Computed values

Q: What does r²SCAN+rVV10 give for WOSe (#11)?
A: The volume is 16.5 Å³/atom.

Q: What does r2SCAN give for Mg2Si5N8 (#9)?
A: The bulk modulus is 165 GPa.

Task: estimate the rev-vdW-DF2 result for Nb2CuBr2F12 (#2).
Answer: density 3.80 g/cm³ and energy above competing phases 9 meV/atom

Task: estimate the r2SCAN result for the iron ditelluride (110) surface (#205).
Answer: surface energy 0.44 J/m2

Q: What does r2SCAN give for RhMn2Si (#119)?
A: The formation energy is -0.49 eV/atom.

Task: estimate the r2SCAN result for Mo2HfO6 (#60).
Answer: volume 11.4 Å³/atom

Task: estimate the r2SCAN result for Au2CrV4Nb (#115).
Answer: density 10.13 g/cm³, energy above competing phases 60 meV/atom, cohesive energy 4.49 eV/atom and states at Fermi level 0.74 per eV per atom

Task: estimate the r²SCAN+U result for Mo12CoZn7Cd4O48 (#1) (remark: the magnetic order is undecided).
Answer: largest atomic moment 2.60 μB, magnetisation 0.03 T and lead of parallel spins over the best other order 0.0 meV per magnetic atom

Q: What does r2SCAN give for VAlScFeN4 (#160)?
A: The formation energy is -1.17 eV/atom.

Task: estimate the PBEsol result for Zn5Fe3Ti4 (#187).
Answer: largest atomic moment 1.58 μB, magnetisation 0.16 T, size of the spin polarisation at Fermi level 12 % and lead of parallel spins over the best other order 4 meV per magnetic atom

Q: What does r²SCAN+U give for manganese titanate-II?
A: The shear modulus is 76 GPa and the Young's modulus is 198 GPa.

Q: What does r2SCAN give for Fe5CuN4 (#36)?
A: The calculated band gap is 0.00 eV.

Task: estimate the r2SCAN result for FeB3 (P-6m2).
Answer: calculated band gap 0.00 eV

Q: What does r²SCAN+U give for TcTiO4 (#113)?
A: The volume is 10.8 Å³/atom.

Q: What does r²SCAN+U give for VRu2O4F2 (#58)?
A: The largest atomic moment is 1.41 μB, the magnetisation is 0.00 T, the size of the spin polarisation at Fermi level is 0.00 % and the lead of parallel spins over the best other order is -21.9 meV per magnetic atom.

Task: estimate the r2SCAN result for Cd2MnLa2P4 (#194).
Answer: calculated band gap 0.24 eV